First-principles data

crystal, space group, case, experiment, theory, remark, result
4H-Ge, P6_3/mmc, -1.6% uniaxial strain along [11-20], -, DFT (r2SCAN), -, E_strain 2.657 meV/atom; uniaxial stress (tension positive) -2.363 GPa
VPd3, P4/mmm, -, -, DFT (r2SCAN), -, electronic DOS in a window of about ±0.4 eV centered on the Fermi energy 0.928 states/eV per atom; maximum zone-centre vibrational frequency of the computational cell 266.8 1/cm
AgIn, C2/m, -, -, r²SCAN-L, -, volume per atom 22 A^3/atom
ScB4N5, I-4m2, -, -, RPA@r²SCAN, -, formation energy per atom -0.9 eV atom⁻¹
RhIr2Al3, P4/mmm, on the lattice of RhNi2Al3, -, DFT-PBEsol, -, ρλ along the c-axis 23.53 10⁻¹⁶ Ω m²
Hg2SnGeAs3P, P1, -, -, hybrid DFT (HSE06), -, mixing enthalpy with respect to I-4 Hg2SnGeP4 and I-4 Hg2SnGeAs4 3.604 meV/atom
SnCdTe2, P3m1, +3% biaxial strain in the (0001) plane, -, HSEsol, -, calculated energy gap 0.3 eV
ordered Mo0.5W0.5Rh3, P-6m2, -, -, hybrid DFT (HSE06), -, calculated energy gap 0.0 eV
Mg2ZnS3, P-3m1, -, -, GW (G0W0 from HSE06), -, calculated energy gap 3.3 eV
PtNO2F6, Cmmm, at 1 GPa, -, HISS, -, magnetization M 0.1 μB/atom
AlN, P4_2/mnm, -, AlN (P63mc): refractive index 2.15 (at 413.3 nm), HSE06+BSE, -, refractive index at 589 nm including excitonic effects 2.155
CaZnGa2, Cmcm, -, -, hybrid DFT (HSE06), -, electronic DOS in a window of about ±0.2 eV centered on the Fermi energy 0.270 states/eV per atom
YScInN3, I4mm, -0.8% biaxial strain in the (001) plane, -, DFT (r2SCAN), -, a-axis lattice constant 3.307 Å; c-axis lattice parameter 14.17 Å; theoretical density 6.233 g/cm³; avg. NN distance r_NN 2.275 Å; distance from scandium to the closest atom in its first coordination shell 2.247 Å; maximum distance from Sc to its first-shell neighbors 2.338 Å
BeZn2STe2, P6_3mc, +3% biaxial strain in the (11-20) plane, -, PBEsol+D3(BJ), -, calculated energy gap 0.2 eV
alpha-PbO2-type SnO2, Pbcn, +3.6% shear strain between [010] and [100], -, DFT (r2SCAN), -, E_strain 6.072 meV/atom; tangential stress 4.547 GPa
PdCo3GeSi3, R3, -, -, N12, -, volume per atom 12 A^3/atom
Ge2SO3, P2_1, -, -, DFT-PBEsol, -, polycrystalline P-wave velocity 3.729 km s⁻¹; transverse sound velocity v_t of the polycrystalline aggregate 2.400 km s⁻¹; θ_D from elastic constants 303.7 K
AgAlS2, P-4m2, at 0.5 GPa, -, DFT (r2SCAN), -, volumetric change -0.691 %
Zr2Al3, P4/m, -, -, DFT-PBEsol, -, ρ(300 K) 35 μΩ·cm
AuPO4, I-4, -, -, mBJ, -, effective mass of electrons 3.11 m_0
Ba3NiO4, R-3c, +2.4% uniaxial strain along [11-20], -, rigid-ion Morse (force field), without LO-TO splitting, highest phonon wavenumber at q = 0 (without LO–TO splitting) 630 1/cm
NaCuC2, P4/mmm, +1% biaxial strain in the (110) plane, -, DFT-PBEsol, -, volume per atom 17 A^3/atom
Au4Al3, I4/mmm, +5.4% shear strain between [110] and [001], -, HISS, -, electronic DOS in a window of about ±0.2 eV centered on the Fermi energy 0.095 states/eV per atom; E_strain 9.314 meV/atom; tangential stress 3.531 GPa
ordered PbSnSe0.5Te1.5, R3m, +0.5% biaxial strain in the (0001) plane, -, DFT-PBEsol, -, volume per atom 31 A^3/atom
MoSbBi, I4/mmm, +0.5% biaxial strain in the (001) plane, -, r²SCAN+D3(BJ), -, a-axis lattice constant 3.247 Å; c-axis lattice parameter 28.67 Å; theoretical density 9.377 g/cm³; avg. NN distance r_NN 2.869 Å; distance from molybdenum to the closest atom in its first coordination shell 2.654 Å; maximum distance from Mo to its first-shell neighbors 3.247 Å
TiAuIn, F-43m, "+3% biaxial strain in the (001) plane, other dimensions held", -, mTASK, -, calculated smallest direct gap 1.091 eV
Ti2Mo3WC3, P3m1, -, -, PET-OMAD-S (machine-learned potential), -, lowest optical-branch frequency at the BZ center (negative for an imaginary mode) 35.81 1/cm
TiNbVBi, I4/mmm, +1% biaxial strain in the (100) plane, -, PET-OMAD-S (machine-learned potential), -, volume per atom 18 A^3/atom
RuCuTi2, Fm-3m, -, -, DFT (r2SCAN), without LO-TO splitting, highest phonon wavenumber at q = 0 (without LO–TO splitting) 260 1/cm
La4Au2Zn5Ag, Fmm2, -, -, MACE-MPA-0 (machine-learned potential), -, maximum zone-centre vibrational frequency of the computational cell 133.6 1/cm
K2NbRuO6, P4/mmm, -, -, hybrid DFT (HSE06), -, maximum local spin moment 1.749 Bohr magnetons
ZrSc7Bi4, I-42m, on the lattice of ZrSc7Sb4, -, hybrid DFT (HSE06), -, electronic DOS in a window of about ±0.4 eV centered on the Fermi energy 0.591 states/eV per atom